Calculated properties

formula; case; method; remark; distance from As to its nearest bonded Ga neighbour [Å]; longest As-Ga bond distance [Å]; interatomic distance of the As-O bond (substrate to adsorbate) [Å]
bare GaAs(110) surface; "surface As atom (bonded to 2 Ga, and to O of the adsorbate; 1.3 Å above the adsorbate-free surface's top heavy atom) beside intact adsorbed O3, surface coverage 0.74 nm⁻²"; r2SCAN+rVV10; "at best metastable, as a reacted form is lower; a bond of the surface opens"; 2.48; 2.55; 1.90